{"formula": "amorphous InGaZnO4", "case": "O atom (bonded to 3 In and 1 Zn; 2.75 Å from the defect) at an O vacancy (charge +2; the missing O was bonded to 3 In and 1 Zn; nearest metals Zn at 1.7 Å, In at 2.2 Å, In at 2.3 Å, Ga at 3.1 Å and Ga at 3.3 Å)", "xc": "HSE06 on r²SCAN geometries", "remark": "such values missed their lab check; a learned potential made the glass; includes a lasting rearrangement of the glass", "¹⁷O quadrupolar coupling constant C_Q [MHz]": 3.44}
{"formula": "silanol-terminated SiO2(101) in the α-cristobalite structure, α_OH = 4.9 OH/nm² (single silanols only)", "case": "reaction O-Hf(MeCp)2(OMe)* + H2O → O-Hf(MeCp)2(OH)* + MeOH (co-reactant's ligand exchange; following O-H* + Hf(MeCp)2Me(OMe) → O-Hf(MeCp)2(OMe)* + CH4; the grafted Hf is bonded to one O of the surface), 1.63 nm² slab cell", "xc": "r²SCAN+rVV10", "zero-point vibrational energy (ZPVE) correction to the barrier height, measured from the adsorbed state [eV]": -0.08, "zero-point vibrational contribution to the energy of the activated complex, relative to the separated reactants [eV]": 0.04, "ΔE_ZPE of adsorption, prior to reaction [eV]": 0.12, "zero-point vibrational energy (ZPVE) correction to the reaction energy between separated reactants and separated products [eV]": 0.06}